* aluminum adatom on a free-standing trigonal-prismatic (2H) MoTe₂ monolayer: r2SCAN+rVV10 (remark: not checked against measurements) binding energy of the free neutral atom to the sheet (positive if bound) 1.47 eV
* unsupported ultrathin film of rutile-phase TiO₂ (P42/mnm) consisting of 7 cation planes parallel to (101), bare: one-shot HSE06 on r2SCAN+rVV10 orbitals and geometries (remark: not checked against measurements; the k-mesh can miss a band edge) ionization energy averaged over both surfaces 7.62 eV
* InGaZnO₄ in the amorphous phase, O atom (bonded to 2 In, 1 Ga and 1 Zn; 2.61 Å from the defect) at an O vacancy holding one H (charge -1; as H on metal; the missing O was bonded to 3 In and 1 Ga; nearest metals In at 1.6 Å, In at 1.8 Å, In at 2.2 Å, Zn at 3.5 Å and Ga at 3.6 Å): r2SCAN (remark: not checked against measurements; a learned potential made the glass; metals trap two of the electrons, and in HSE06 such forms are almost never as stable as charge +1; without the cell's charged background, about 0.2 eV higher per unit of positive charge; with the core hole its sign may differ) initial-state O 1s core-level shift (CLS) from the mean O binding energy in the defect-free film 0.06 eV, initial-state ΔBE(O 1s) vs. the same atom without the defect 0.01 eV
* β-Ga2O3 (C2/m), Al on Ga's site next to interstitial O, charge 0, on the Ga site with 6 O at 1.94 to 2.07 Å and the O site with 3 Ga at 1.84 to 1.94 Å, atom: O with 1 O at 1.46 Å, 1 Al at 1.84 Å and 1 Ga at 1.87 Å, bonded to the defect's own O: HSE06 ΔSCF on r2SCAN geometries (remark: such values missed their lab check) O 1s BE shift referenced to the same crystallographic site in the pristine host 1.95 eV, ΔEB(O 1s) relative to the perfect-crystal O site average 1.72 eV
* amorphous phase of In-Ga-Zn-O with 1:3:2 cation stoichiometry, O atom (bonded to 1 In and 3 Zn; 3.33 Å from the defect) at an O vacancy (charge +2; the missing O was bonded to 2 In, 1 Ga and 1 Zn; nearest metals Ga at 2.1 Å, In at 2.3 Å, Zn at 2.5 Å, In at 2.7 Å and Ga at 3.6 Å): r2SCAN (remark: not checked against measurements; a learned potential made the glass; includes a lasting rearrangement of the glass; without the cell's charged background, about 0.2 eV higher per unit of positive charge; with the core hole its sign may differ) initial-state O 1s core-level shift (CLS) from the mean O binding energy in the defect-free film 0.10 eV, initial-state ΔBE(O 1s) vs. the same atom without the defect 0.59 eV
* amorphous phase of In-Ga-Zn-O with 2:1:2 cation stoichiometry, In atom (bonded to 5 O at 2.05 to 2.29 Å), defect-free, quenched sample 1: r2SCAN (remark: such values missed their lab check, which had only other elements; a learned potential made the glass) indium-115 quadrupolar coupling C_Q -164 MHz, EFG asymmetry parameter η 0.59
* reaction Al(acac)(CH3)* → Al(acac)* + CH3* on Ni(111), acac: acetylacetonate: harmonic transition-state theory on rev-vdW-DF2 (remark: this method missed its lab check on barriers; the barrier may be too low, as DFT didn't follow the whole path) 200 °C forward rate constant, log10(k/s⁻¹) 2.9, 300 °C forward rate constant, log10(k/s⁻¹) 4.6, 400 °C forward rate constant, log10(k/s⁻¹) 5.7, log10 of the site-normalized backward rate constant in s⁻¹ at unit coverages, 300 °C 4.0
* Si₂ON₂ (Cmc2₁), Ir incorporated on the Si sublattice (IrSi): DD-RSH-CAM distance between Ir and its nearest neighbor N in the -4 charge state 2.07 Å, Ir dopant offset from the lattice site at q = -4 0.74 Å
* amorphous ternary oxide containing indium and gallium in a mole ratio of 1 to 5, Ga atom (bonded to 4 O at 1.83 to 1.89 Å) (the 3rd highest in coupling of 3 such), defect-free, quenched sample 1: HSE06 on r2SCAN geometries (remark: such values missed their lab check; a learned potential made the glass) nuclear quadrupole coupling constant C_Q of ⁷¹Ga -13.1 MHz
* Be₁₂Pd (I4/mmm), r2SCAN structure: PBEsol + Boltzmann transport with a constant relaxation time (remark: the same calculation in r2SCAN missed its lab check on Hall coefficients for a constant mean free path; a component's sign depends on the scattering that is assumed) ordinary Hall effect (OHE) coefficient in a weak a-axis magnetic field at 295 K (negative for electrons) 7.28 ×10⁻¹⁰ m³/C, low-field ordinary Hall coefficient RH at 295 K for B ∥ c 3.00 ×10⁻¹⁰ m³/C, ordinary Hall coefficient R0 in the weak-field limit at 295 K, averaged over directions (negative for electron-like carriers) 5.85 ×10⁻¹⁰ m³/C
* β-Si₃N₄, Mg–vacancy defect pair (MgSi–VN), charge -1, on the N site with 3 Si at 1.73 Å: r2SCAN (remark: such values missed their lab check) N 1s binding energy shift relative to defect-free bulk in the initial-state approximation (single atom 3.6 Å from the defect centre) -0.21 eV
* amorphous ternary oxide containing indium and zinc in a mole ratio of 5 to 1, Zn atom (bonded to 5 O; 3.68 Å from the defect) at an O vacancy (charge 0; the missing O was bonded to 4 In; nearest metals In at 1.8 Å, In at 2.0 Å, In at 2.8 Å, In at 2.8 Å and In at 3.7 Å): LAK on r2SCAN geometries (remark: such values missed their lab check; a learned potential made the glass; the structure isn't a minimum in HSE06; it may ionize in a larger cell; includes a lasting rearrangement of the glass) C_Q(⁶⁷Zn) -28.0 MHz
* NiAl (Pm-3m), free-standing 0.72 nm thick (100) film, 5 atomic layers, both faces Al-terminated, with 6.1 O atoms/nm² adsorbed in an ordered layer on the top face, 300 K, current along [010]: PBEsol on rescaled r2SCAN geometries (remark: not checked against measurements) ballistic conductance per unit width at E − EF = -0.2 eV 7.64 G₀/nm, ballistic conductance per unit width at E − EF = -0.1 eV 7.37 G₀/nm, ballistic conductance per unit width at E − EF = +0.1 eV 8.76 G₀/nm, ballistic conductance per unit width at E − EF = +0.2 eV 8.61 G₀/nm
* gas-phase ion-pair formation e⁻ + ZnEt2(SMe2) → ZnEt(SMe2)⁺ + C2H5⁻ + e⁻: ωB97M-V//ωB97X-D3(BJ) (remark: not checked against measurements) thermodynamic threshold energy at 0 K 8.09 eV
* amorphous ternary oxide containing indium and zinc in a mole ratio of 1 to 3, O atom (bonded to 1 In and 3 Zn; 3.25 Å from the defect) at interstitial H (charge +1; as a hydroxyl; nearest metals Zn at 2.2 Å, Zn at 2.3 Å, In at 2.7 Å, In at 2.8 Å and Zn at 2.9 Å): r2SCAN (remark: such values missed their lab check; a learned potential made the glass) ¹⁷O C_Q -1.33 MHz, EFG asymmetry parameter η 0.59
* ordered InAs₀.₂₅P₀.₇₅ (P4̄3m), O incorporated on the P sublattice (OP), an ordered alloy: HSE06 (remark: this method missed its lab check) highest stable charge state 1 e
* monoclinic HfO2 (P21/c), interstitial Ir, net spin 1 μB at charge 0 and 0 μB at charge -1, in a metastable form at charge -1: DD-r2SCAN (remark: one charge is never the lowest (negative U); such values missed their lab check) Eem for electron capture at q = 0 (vertical, if radiative) 0.62 eV, vertical photoionization energy for electron emission from charge state -1 3.42 eV
* product complex of the gas-phase reaction Hf(CH3O)3Cp + C6H5OH → Hf(OC6H5)(CH3O)2Cp + CH3OH, singlet; second reactant: a molecular model of a phenolic hydroxyl; surface modeled: an oxidised carbon mask, or a resist: PBE0-D3(BJ)//ωB97X-D3(BJ) (remark: not checked against measurements) enthalpy relative to the separated reactants at 298 K -45.4 kJ mol⁻¹
* outward diffusion of H at the Ir(111) surface, 1.7 H atoms/nm², from its most stable site up to 2.15 Å deep to that on the surface: RPBE on rescaled rev-vdW-DF2 geometries overall activation barrier Ea (not ZPE-corrected) 0.04 eV
* In₃Ni₂ (P3̄m1), averaged over orientations, single crystal with fully diffuse surfaces: r2SCAN + SOC + a Boltzmann size-effect model (remark: not checked against measurements; its bulk resistivity comes from a calculation that missed its lab check) line resistivity at 295 K (5 nm CD, aspect ratio 1) 38.3 μΩ·cm, line resistivity at 295 K (10 nm CD, aspect ratio 1) 23.0 μΩ·cm, line resistivity at 295 K (20 nm CD, aspect ratio 1) 15.2 μΩ·cm, line resistivity at 295 K (50 nm CD, aspect ratio 1) 10.4 μΩ·cm
* aqueous conversion of [Ge(C6H4O2)(OH)2(H2O)] (trigonal bipyramidal, singlet, ligand bound by 2 phenolic O) to [Ge(C6H4O2)(OH)2] (tetrahedral, singlet, ligand bound by 2 phenolic O), balanced by liquid water; ligand, in any protonation state: catecholate: LC-ωPBE-D3(BJ)/SMD//B3LYP-D4 with no outer waters (remark: not checked against measurements) standard Gibbs energy change (ΔG°, 25 °C) 4.0 kJ mol⁻¹
* oxygen vacancy in amorphous In₂O₃, mean over sites: HISS (remark: a learned potential made the glass; leaves out levels buried in the valence band, so may be too shallow; some of its traps are shallow in r2SCAN, and may ionise in a larger cell) occupied KS defect level relative to the CBM, charge state 0 -1.06 eV
* ZrO₂ (P4₂/nmc), tetragonal structure, in shear on (010) along [001], other stresses relaxed: r2SCAN (remark: not checked against measurements) γ_eng at τ_peak 5.2 %
* an isolated pair of neutral V and Re atoms, lowest electronic state found, relative to the separate atoms: scalar-relativistic Hartree-Fock (remark: not checked against measurements) interatomic potential at 0.3 Å 9605.6 eV, interatomic potential at 0.35 Å 6409.5 eV, interatomic potential at 0.4 Å 4368.4 eV, interatomic potential at 0.45 Å 3049.0 eV, interatomic potential at 0.5 Å 2185.3 eV, interatomic potential at 0.6 Å 1192.8 eV
* the gas-phase dissociative ionization e⁻ + W(iPr)Cl5 → WCl5⁺ + iPr + 2 e⁻: ωB97M-V//ωB97X-D3(BJ) (remark: not checked against measurements) thermodynamic threshold energy at 0 K 9.51 eV
* Si₃Ge (P-4m2) doped with antimony to 7.5×10²⁰ cm⁻³ (6.25% of the germanium sites), ordered alloy, periodic array of neutral dopants, at the undoped r2SCAN lattice, no spin-orbit coupling: LAK on r2SCAN geometries (remark: the same calculation in HSE06 missed its lab check) c-axis electron conductivity mass of the pristine host under equivalent rigid-band n-type doping 0.439 m0, m*_opt ⊥ c (undoped host, rigid bands, same n) 0.465 m0
* the gas-phase ion-pair formation e⁻ + CF2CFCF2 → CF2CFCF⁺ + F⁻ + e⁻, parent molecule: pentafluoroallyl radical: CCSD(T)//ωB97X-D3(BJ) (remark: not checked against measurements) thermodynamic threshold energy at 0 K 10.07 eV
* [Ga(C₄H₅NO₂)(OH)(H₂O)₄]²⁺ complex in water, octahedral, singlet, ligand bound by 1 carbonyl O, protonated at amide N; ligand, in any protonation state: succinimidate: ωB97M-V/SMD//B3LYP-D4 with no outer waters IAO partial charge of Ga 1.36 e, intrinsic atomic orbital charge on the succinimidate ligand 0.20 e, IAO charge on the hydroxide ligand -0.51 e, ⟨q_IAO⟩ of the H₂O ligands 0.23 e, q_IAO(most positive H) 0.452 e
* gas-phase dissociation AlHMe2 → AlMe2 + H: CCSD(T)//ωB97X-D3(BJ) (remark: not checked against measurements) energy required to break the bond at T = 0 K 3.64 eV
* amorphous In-Ga-Zn oxide (In:Ga:Zn = 2:2:1), Ga atom (neighbours O at 1.88, 1.88, 1.95, 1.99 and 2.02 Å; nearest metal Ga at 3.03 Å), defect-free, quenched sample 7: r2SCAN (remark: not checked against measurements; a learned potential made the glass) initial-state Ga 1s core-level shift (CLS) from the mean Ga binding energy in the defect-free film -0.19 eV
* theta-Al₂O₃ (C2/m), missing O atom (VO), charge +1, spin 1/2, on the O site with 3 Al at a mean 1.83 Å, about Cs symmetry, nucleus: O with 3 Al at 1.75 to 1.89 Å, 3.18 Å from the atom with the most spin, mean of 2 alike: HSE06 (remark: this charge is never the stable one) ¹⁷O isotropic hyperfine coupling constant -10.6 MHz, b(¹⁷O) in A∥ = a + 2b -2.28 MHz, ¹⁷O NQCC 2.72 MHz, EFG asymmetry parameter η 0.20, atomic spin population (Voronoi partitioning) 0.026 electrons, PAW-sphere s spin population of the atom 0.001 electrons
* aqueous Si(OH)2(O⁻)-OSiH3, before any attack on the bond shown by the dash: B3LYP-D4/C-PCM (remark: continuum solvation is poor at so high a charge) d(Si–O) for the bond to the leaving group 1.664 Å